First-principles data

Q: What does WC give for Zr4PtSi (P4/mcc) (remark: doubtful: it includes the strain energy of another functional's geometry)?
A: The formation enthalpy is -0.78 eV/atom.

Task: estimate the rVV10 result for a sheet of ZrS₂Br₂ (C2/m) (1 layer).
Answer: formation enthalpy -1.35 eV/atom